DFT results

PBEsol run on Al3PSbAs (Cm) (remark: doubtful: it includes the strain energy of another functional's geometry) finished: energy of mixing from Al3PAs2 and Al3PSb2 in the Cm structure = 19.73 meV/atom